DFT results

Hf₆CNO (space group P312)
functional: GGA-PBEsol
electronic density of states near the Fermi level (within about 0.2 eV): 0.646 states/eV per atom

cadmium tin selenide CdSn₃Se₄ (space group P4/mmm), +1.5% shear strain between [100] and [001]
functional: GGA-PBEsol
electronic density of states near the Fermi level (within about 0.2 eV): 0.122 states/eV per atom
strain energy E_s: 0.265 meV/atom
shear stress component: 0.225 GPa

lutetium tungsten oxide LuWO₄ (space group Cmmm)
functional: DFT-LDA
electronic density of states near the Fermi level (within about 0.2 eV): 0.482 states/eV per atom

intermetallic Nb₂Pt (space group I4/mcm), at 6 GPa
functional: DFT-LDA
electronic density of states near the Fermi level (within about 0.2 eV): 0.958 states/eV per atom